| Crystal | Space group | Functional | Result |
|---|---|---|---|
| triclinic Eu2FeN3 | P-1 | r2SCAN | V/N 14.1 Å^3/atom |
| triclinic MgGa2TeSe3 | P1 | r2SCAN+rVV10 | B/G 1.89; longitudinal acoustic velocity 3.72 km s⁻¹; shear wave velocity 2.07 km s⁻¹; Debye velocity 2.30 km s⁻¹; θD 229 K; minimum lattice thermal conductivity 0.49 W/mK |